DFT results

orthorhombic HBiSe2O6 (Cmc21) by DSH -> calculated largest eigenvalue gap in the neighborhood of the Fermi level 6.239 eV, calculated HOMO-LUMO energy gap ΔEHL 6.239 eV
rhombohedral Nb2Ru3Sn2 (R3m), neutral ruthenium self-interstitial, 28 atoms/cell by DFT-HSE06 -> calculated largest eigenvalue gap in the neighborhood of the Fermi level 0.431 eV, calculated HOMO-LUMO energy gap ΔEHL 0.000 eV
hexagonal MnCuGa (P-6m2) by HSEsol -> density of states within about 0.2 eV of the Fermi energy 0.342 states/eV per atom, spin polarisation in the vicinity of the Fermi level -52.85 %, maximum atom-resolved spin moment 4.007 μB
orthorhombic BiSbOS2 (Cmme), nitrogen substituting for sulfur (4-fold site), site fraction 1/12 by DFT (LDA) (remark: doubtful: it includes the strain energy of another functional's geometry) -> ΔE_sub 2.90 eV
Sr2Nb2O7 (C2/m) by DFT-PBEsol -> calculated largest eigenvalue gap in the neighborhood of the Fermi level 4.020 eV, calculated HOMO-LUMO energy gap ΔEHL 4.020 eV; vs observed: Sr2Nb2O7 (layered perovskite, Cmc21): band gap = 4.0 eV
ThSi2-type YSi2 (110), slab thickness = 13.8 Å by DFT-HSE06 -> WF 3.92 eV; vs observed: YSi2 (phase not stated): work function = 3.26 eV
Ir2CoNi, (100) film, about 7 Å thick by DFT-r2SCAN -> net magnetization 0.79 μB per atom
triclinic BaSr2CrF8 (110) (P-1), slab thickness = 3.5 Å by DFT-HSE06 -> net magnetization 0.33 μB per atom
wurtzite CdO (11-20) (P63mc), slab thickness = 7.2 Å by DFT-PBEsol -> valence band maximum below the vacuum level 6.00 eV
rhombohedral PtBi2Se (R-3m), tellurium substituting for selenium, site fraction 1/7 by DFT (LDA) -> density of states within about 0.4 eV of the Fermi energy 0.486 states/eV per atom
monoclinic W3MoS3Se5 (Pm), niobium substituting for molybdenum, site fraction 1/4 by r²SCAN+rVV10 -> a-axis length 5.650 Å, unit-cell edge length b 3.266 Å, unit-cell parameter c 12.88 Å, mean dopant–neighbour distance over the 6 closest atoms 2.512 Å, change in average atomic volume 0.054 %
Ca3YAl8 (P3m1), Sc substituting for Ca (next to 12 Al and 4 Ca), 1 in 9 by r²SCAN+D3(BJ) -> ΔE_sub -0.26 eV
tetragonal Zn2SnSe4 (P-42m), neutral tin self-interstitial, 28 atoms/cell by DFT-r2SCAN -> displacement d_max of the most displaced host atom 1.860 Å
cubic PdZn7 (Fm-3m), cobalt substituting for palladium, site fraction 1/4 by MACE-MPA-0 (machine-learned potential) -> ΔE_sub 1.15 eV
tetragonal ordered Hf0.5Ti0.5Rh3 (P4/mmm), neutral vacancy on the hafnium sublattice, 32-atom cell, chemical potentials of the pure elements by DFT-HSE06 (remark: doubtful: it includes the strain energy of another functional's geometry) -> formation energy E_f 6.30 eV
tetragonal Ir2CuZn5 (I4/mmm), ruthenium substituting for iridium, site fraction 1/8 by DFT-r2SCAN -> density of states within about 0.4 eV of the Fermi energy 0.326 states/eV per atom